According to ωB97M-V/C-PCM//B3LYP-D4, the aqueous oxidation of the Ge-Ge bond of Ge(SiH3)2(OH)-GeH3 (a cluster model of SiGe) by peracetic acid (3 further explicit waters, etchant at 1 mol/L, one-step oxidation) (remark: this method missed its lab check) has a Gibbs energy of the transition state relative to the separated reactants (2 Ge-O bonds form, Ge-Ge breaks, O-O breaks and H transfer, 25 °C) of 127.4 kJ/mol.
According to r2SCAN on HSE06 geometries, a complex of a H interstitial and a La-on-Al substitution in alpha-aluminum oxide (R-3c, rhombohedral) (charge state 0, total spin 1/2, approximate point group C1) (remark: this charge is never the stable one) has a total spin population on the Al atoms of 0.02 electrons, a total spin population on the H atoms of 0.65 electrons, a total spin population on the La atoms of 0.00 electrons and a total spin population on the O atoms of 0.33 electrons.
At the CCSD(T)//ωB97X-D3(BJ) level, the gas-phase dissociative ionization e⁻ + TiCl4(NCMe) → TiCl4 + MeCN⁺ + 2 e⁻ (NCMe: acetonitrile) (remark: not checked against measurements; some of this molecule's thresholds have a large triples correction) shows a thermochemical threshold at 0 K of 12.54 eV.
According to r2SCAN+rVV10, the band of the O-H stretch of weakly hydrogen-bonded OH bonded to Si (one mode per cell) at the reacting site after the step O-H* + SiMe3(NEt2) → O-SiMe2(NEt2)* + CH4 on α-cristobalite SiO2(101) with 4.9 single silanols per nm² (1.6 nm² cell) (remark: such values missed their lab check in r2SCAN+rVV10; the product may have lower forms; rough for a hydrogen-bonded group) has a ν_anh (Morse estimate) of 3514 1/cm.
According to DD-PBE0 on HSE06 geometries, a Lu-on-Hf substitution in monoclinic hafnia (charge +1, spin 1, about C1 symmetry, nucleus: Lu with 7 O at 2.15 to 2.35 Å, part of the defect, 2.35 Å from the atom with the most spin) (remark: a lower, rearranged state exists) has a spin-up minus spin-down electron count in the atom's Voronoi cell of -0.001 electrons.
According to RPBE, an isolated Co adatom on Mo(110) with 25% Sb in the top layer (remark: the same calculation in r2SCAN+rVV10 missed its lab check on metal adatoms; the adatom is metastable, as it's lower once it enters or rearranges the surface; functionals disagree on its spin; the added element's arrangement is assumed) has an Ead, free-atom reference (negative for exothermic adsorption) of -3.253 eV.
At the ωB97M-V//r2SCAN+rVV10 level, EtSH adsorbed on fluorinated monoclinic ZrO2(001), with 7.5 bridging F per nm² (adsorbed without dissociation, 0.93/nm²) (remark: not checked against measurements) shows an Ead (negative values indicate attraction to the surface) of -1.12 eV.
According to DFT-HSE06, V_O near the interfaces of a HfO2/SiO2 bilayer on Si(110) (0.5 Å into the amorphous SiO2 from interface 1, the upper (110) face of Si against SiO2, total charge 0, reaction: Si-Si + H2O → Si-OH + H-Si) (remark: one path at one site in one model; more than one step, with one saddle converged; not checked against measurements) has a forward energy barrier of 3.14 eV and an activation energy for the reverse reaction, Ea,r of 3.77 eV.